Calculated properties

Task: estimate the r2SCAN result for an O atom (neighbours In at 2.07 Å (which has 4 O), Zn at 2.12 Å (4 O), In at 2.14 Å (5 O), In at 2.18 Å (5 O); 2.53 Å from the defect) at an O vacancy holding one H (charge +1; as H on metal; the missing O was bonded to 1 In, 1 Ga and 1 Zn; nearest metals Ga at 1.7 Å, Zn at 2.0 Å, In at 2.3 Å, Ga at 2.8 Å and Ga at 3.3 Å) in amorphous InGaZnO4 of low density (5.53 g/cm³) (remark: not checked against measurements; a learned potential made the glass; includes a lasting rearrangement of the glass; without the cell's charged background, about 0.2 eV higher per unit of positive charge; with the core hole its sign may differ).
Answer: initial-state O 1s binding-energy shift (relative to its element's mean in the defect-free film) 0.68 eV and initial-state O 1s binding-energy shift (relative to the same atom without the defect) 0.63 eV

Q: What does harmonic transition-state theory on RPBE//rev-vdW-DF2 give for the reaction MoF5* + BH2* → MoF4* + BH2F* on Mo(110) precovered with 23.2 B per nm² (1.12 nm² cell) (remark: an adsorbed state may be short-lived; a ligand has nearly left the adsorbed molecule; a bond is so stretched that an adsorbate may be little more than its pieces; the barrier may be too low, as DFT didn't follow the whole path; only an estimate, as no saddle converged; further bonds break past the saddle)?
A: The log10 of the backward rate constant in s⁻¹ (300 °C, per site at unit coverages) is -8.2.

Task: estimate the DD-r²SCAN result for the carbon interstitial in β-Si₃N₄ (#176) (net spin 1 μB at charge -1 and 0 μB at charge -2, in a metastable form at charge -2) (remark: such values missed their lab check).
Answer: vertical emission energy if radiative (electron capture at charge -1) 1.47 eV, vertical photoionization energy (electron release from charge -2) 4.37 eV, vertical emission energy if radiative (hole capture at charge -2) 2.58 eV and vertical photoionization energy (hole release from charge -1) 5.48 eV

Q: What does r²SCAN+rVV10 give for one CO molecule in amorphous silicon oxycarbide with 9% C and no H (modelled as Si42C10O64) (at one cell's bottleneck, in a ring of 10 Si, 1 C and 9 O atoms, centred 2.35 Å from the nearest atom of the undisturbed glass, closest contact C to O 2.55 Å, at the transition state) (remark: the glass is a bond-switching model; for the intact gas, which may also react with the glass)?
A: The harmonic wavenumber of the guest with the glass held still (highest mode) is 2150 cm-1, the harmonic wavenumber of the guest with the glass held still (2nd highest mode) is 280 cm-1, the harmonic wavenumber of the guest with the glass held still (3rd highest mode) is 270 cm-1, the harmonic wavenumber of the guest with the glass held still (4th highest mode) is 170 cm-1 and the harmonic wavenumber of the guest with the glass held still (5th highest mode) is 110 cm-1.

Q: What does RPBE give for a single Ru adatom at a B step (with a triangular microfacet), with In in every third site of its edge, of Ru(0001) (remark: the same calculation in r2SCAN+rVV10 missed its lab check on metal adatoms; the adatom is metastable, as it's lower once it enters or rearranges the surface; functionals disagree on its spin; the added element's arrangement is assumed)?
A: The adsorption energy at the step's foot, from the free atom (negative if bound) is -5.141 eV.

Q: What does PBEsol give for the band of the Zr-Cl stretch of Cl bonded to Zr (mixed with the skeletal bend at Hf bonded to five O; one mode per cell) at the reacting site after the step Hf-O-H* + ZrCl4 → Hf-O-ZrCl3* + HCl (earlier: HfCl4 binds at O-H and loses Cl as HCl, then H2O replaces the grafted group's Cl with OH, releasing HCl (three times)) on SiO₂(101) (α-cristobalite, 4.9 single silanols/nm²) (1.6 nm² cell) (remark: not checked against measurements; the product may have lower forms; less sure, as it couples to atoms that were held)?
A: The infrared intensity (per cell, field normal to the surface) is 0.4 km/mol.

Task: estimate the RPBE//rev-vdW-DF2 result for the reaction cyclo[CCHCHCHCHCH]* → cyclo[CCCHCHCHCH]* + H* on Ir(211) (remark: not checked against measurements).
Answer: reaction energy (each species adsorbed separately) -0.25 eV

Q: What does HSE06 give for a complex of the carbon interstitial and the hydrogen interstitial in diamond cubic Si (charge 0, spin 1/2, about C1 symmetry, nucleus: H with 1 C at 1.10 Å, part of the defect, 2.33 Å from the atom with the most spin)?
A: The isotropic ¹H hyperfine coupling a is -1.24 MHz, the axial ¹H hyperfine coupling b (A∥ = a + 2b) is 1.34 MHz and the net spin on the atom (in its Voronoi cell) is 0.003 electrons.